{"formula": "acetic acid adsorbed on bare monoclinic HfO2(-111)", "case": "coverage 0.76 per nm², intact", "xc": "RPA+rSE@PBEsol//r2SCAN+rVV10", "remark": "not checked against measurements; at best metastable, as a reacted form is lower in r2SCAN+rVV10", "adsorption energy (negative if bound) [eV]": -1.69}
{"formula": "CrB-type tantalum monoboride", "case": "(101) top surface, current along [10-1], single crystal with fully diffuse surfaces", "xc": "r2SCAN + a Boltzmann size-effect model", "remark": "not checked against measurements; its bulk resistivity comes from a calculation that missed its lab check", "thin-film resistivity at 295 K (5 nm thick) [μΩ cm]": 22.0, "thin-film resistivity at 295 K (10 nm thick) [μΩ cm]": 16.1, "thin-film resistivity at 295 K (20 nm thick) [μΩ cm]": 12.9}
{"formula": "S-doped (10-11)[1-210] symmetric tilt GB in hcp Ru", "case": "substituting for Ru 1.9 Å from the boundary plane, one solute atom per 0.66 nm²", "xc": "r2SCAN", "remark": "this method missed its lab check", "segregation energy from a substitutional site in bulk Ru (negative if bound) [eV]": -0.66}
{"formula": "4H-silicon carbide", "case": "Ni-on-Si substitution, 4H polytype, charge -2, spin 1, on the hexagonal site of Si, about C3v symmetry", "xc": "HSE06", "net spin on all the C atoms [electrons]": 0.34, "net spin on all the Ni atoms [electrons]": 1.55, "net spin on all the Si atoms [electrons]": 0.10}
{"formula": "amorphous In-Ga-Zn oxide (In:Ga:Zn = 5:1:3)", "case": "O atom (bonded to 3 In and 1 Zn at 1.97 to 2.20 Å), defect-free, quenched sample 1", "xc": "r2SCAN with semicore states", "remark": "such values missed their lab check; a learned potential made the glass", "quadrupole coupling C_Q of ¹⁷O [MHz]": 1.23}
{"formula": "polar orthorhombic (Pca21) ZrO2 with Zn on 3.12% of the cation sites and Mo on 3.12% of the cation sites", "case": "stress-free, one quasi-random Zr30ZnMoO64 cell", "xc": "r2SCAN", "remark": "not checked against measurements", "Hill bulk modulus [GPa]": 165, "Hill shear modulus [GPa]": 95}
{"formula": "amorphous MoO3 with 4.1 OH per nm² (a model of molybdenum's native oxide)", "case": "reaction HfI4 → HfI3* + I*, 1.46 nm² cell, gas at 10 Pa", "xc": "transition-state theory on HSE06-D3(BJ)//r2SCAN+rVV10", "remark": "r2SCAN+rVV10 missed its lab check on sticking probabilities; a higher saddle may lie on the way; includes a rearrangement of the surface; no saddle was found; one patch of a glass that a learned potential made; the path is probably at a poor site; the product can fall back, so it assumes a further step that takes 1 s", "log10 of the net rate per site in s⁻¹, ignoring competing reactions (150 °C)": -0.5, "log10 of the net rate per site in s⁻¹, ignoring competing reactions (250 °C)": -1.7, "log10 of the net rate per site in s⁻¹, ignoring competing reactions (350 °C)": -3.7, "log10 of the net rate per site in s⁻¹, ignoring competing reactions (450 °C)": -5.1}
{"formula": "titanium disilicide (TiSi2)", "sg": "Fddd", "case": "carbon atoms inserted at random interstitial positions, 2.9 per 100 lattice sites", "xc": "PBEsol", "typical distance from C to the nearest C [Å]": 4.56, "typical distance from C to the nearest Ti [Å]": 2.45, "typical distance from C to the nearest Si [Å]": 1.91, "typical distance from Ti to the nearest Ti [Å]": 3.15, "typical distance from Ti to the nearest Si [Å]": 2.54, "typical distance from Si to the nearest Si [Å]": 2.51}
{"formula": "Hf0.5Zr0.5O2 in the polar orthorhombic Pca2_1 phase", "case": "(001) film at 0% biaxial strain, one quasi-random Hf16Zr16O64 cell, uniform polarization reversal through the tetragonal structure", "xc": "LDA", "remark": "not checked against measurements", "switching barrier [meV per formula unit]": 60.5, "spontaneous polarization (half the charge switched along c) [μC/cm²]": 56.6}
{"formula": "H_i in amorphous InGaZnO4 generated with a cooling rate of 3 K/ps", "case": "168-atom sample no. 1, Fermi level at the conduction band minimum, against ½H2", "xc": "r2SCAN", "remark": "a learned potential made the glass; the activation energy is too high, to judge by measurements; corrected for the glass's own relaxation", "lowest formation energy plus long-range migration barrier (charge +1) [eV]": 0.18}
{"formula": "2×1 Ge(001) surface (clean except at the reaction site)", "case": "band of the Ge-H stretch of GeH bonded to three Ge (one mode per cell) at the reacting site before the step I* + H* → HI(g) (at facing atoms of two dimer rows (Ge-I and Ge-H)), 2.6 nm² cell", "xc": "PBEsol", "harmonic wavenumber [cm-1]": 2011}
{"formula": "MnP-type NiSi", "sg": "Pnma", "case": "Be on Ni's site", "xc": "PBEsol", "remark": "not checked against measurements", "relaxation volume [Å³]": -0.4, "slope of the formation energy with tensile biaxial strain in the (001) plane [meV/%]": -38, "slope of the formation energy with tensile strain under uniaxial stress along [100] [meV/%]": 18}